formula & symmetry & system & method & remark & charge-state transition level (-1/-2) referenced to the VBM [eV] & charge-state transition level (-1/-2) under the CBM [eV] \\
\hline
monoclinic HfO2 & P21/c & Ni on Hf's site, net spin 1 μB at charge -1 and 2 μB at charge -2 & HISS & the spin is unsure; this method missed its lab check & 1.69 & 4.88 \\